{"compound": "GaSc₃O₆", "space_group": "Ia3̄", "method": "DFT-PBEsol", "net magnetic moment [μB per atom]": 0.00}